Crystal & Symmetry & System & Theory & Calculated band gap E$_{g}$ [eV] \\
\hline
Al1 La4 N1 O8 Si1 & P2$_{1}$/c & - & r2SCAN & 4.09 \\
Mn1 Pt7 & Cmmm & -1.5% (001) biaxial strain & PBEsol & 0.00 \\
As1 Li1 Ni1 & F-43m & - & HSE06 & 0.00 \\
Ti3Pt2NiSi3 & P3m1 & - & B3PW91 & 1.80 \\
Mg3Hg4Se7 & R3m & R3m order with 43% unlike pairs & r2SCAN & 0.33 \\
Fe1 Hf2 N1 & P6$_{3}$/mmc & - & LDA (VWN) & 0.00 \\
Br1 H1 Se1 Sn1 & R3m & - & HSE06+D3(BJ) & 0.00 \\
Ag1 Ni3 Sb1 Sn2 & Cm & +3% (100) biaxial strain & optB86b-vdW & 0.00 \\